DFT results

r²SCAN run on Mg2NbPd8 (C2/m) finished: heat of formation = -0.47 eV/atom
r²SCAN run on tetragonal Sr₈Ba (I4/mmm) finished: heat of formation = 0.01 eV/atom
r²SCAN run on tetragonal Ru₁₈Ni₂Ti₉B₈ (P4/mbm) finished: heat of formation = -0.57 eV/atom
r2SCAN+rVV10 run on cubic CeLiCs₂At₆ (Fm3̄m) finished: heat of formation = -1.42 eV/atom
r²SCAN run on Ho2ReB6 (Pbam) finished: heat of formation = -0.72 eV/atom
r2SCAN+rVV10 run on monoclinic BSeF (Pm) finished: heat of formation = -1.42 eV/atom
r²SCAN run on tetragonal CoV₂B₂ (P4/mbm) finished: heat of formation = -0.69 eV/atom
r2SCAN+U run on tetragonal UGeMoO₆ (P4₂nm) finished: heat of formation = -2.50 eV/atom
r²SCAN run on tetragonal Zn₄CuRh₅ (P4/mmm) finished: heat of formation = -0.31 eV/atom
r²SCAN run on tetragonal ReK₃O₄ (I4̄2m) finished: heat of formation = -1.84 eV/atom
r²SCAN run on Sc6AgZn5 (Cmmm) finished: heat of formation = -0.38 eV/atom
r2SCAN+U run on monoclinic WYSrBaO₆ (P2) finished: heat of formation = -3.14 eV/atom
r²SCAN run on orthorhombic Mg₆Y₅Sr (Immm) finished: heat of formation = -0.07 eV/atom
r2SCAN+rVV10 run on Sr2Sb (P4/nmm) finished: heat of formation = -1.02 eV/atom
r²SCAN run on hexagonal SnZnBa (P6̄m2) finished: heat of formation = -0.62 eV/atom
r2SCAN+U run on orthorhombic FeNiAg₂F₇ (Imma) finished: heat of formation = -2.02 eV/atom